Task: estimate the QSGW result for Be$_{2}$C in Fm$\bar{3}$m.
Answer: E$_{g}$^dir (QSGW) 6.02 eV

Q: What does QSGW give for MgSiSeS$_{2}$ in Cmc2$_{1}$?
A: The E$_{g}$^dir (QSGW) is 4.48 eV.

Q: What does QSGW give for BiGaS$_{3}$ in Pm?
A: The E$_{g}$^dir (QSGW) is 3.34 eV.

Q: What does QSGW give for CsGaS$_{2}$-mC16?
A: The E$_{g}$^dir (QSGW) is 5.93 eV.

Task: estimate the QSGW result for TiSi$_{2}$O$_{6}$ in C2/c.
Answer: E$_{g}$^dir (QSGW) 7.71 eV

Q: What does QSGW give for LaOSe in Cmce?
A: The E$_{g}$^dir (QSGW) is 3.01 eV.

Q: What does QSGW give for Cs$_{3}$Li$_{2}$GeAs$_{3}$ in C2/m?
A: The E$_{g}$^dir (QSGW) is 2.23 eV.

Task: estimate the QSGW result for CuGaGeTe$_{4}$ in I$\bar{4}$.
Answer: E$_{g}$^dir (QSGW) 1.39 eV

Q: What does QSGW give for SnGe2Si in I-42d?
A: The E$_{g}$^dir (QSGW) is 1.27 eV.

Task: estimate the QSGW result for Sn$_{2}$TeI$_{2}$ in R$\bar{3}$m.
Answer: E$_{g}$^dir (QSGW) 1.63 eV

Q: What does QSGW give for Cu$_{3}$Hg$_{2}$Al$_{3}$Te$_{8}$ in P$\bar{4}$?
A: The E$_{g}$^dir (QSGW) is 1.71 eV.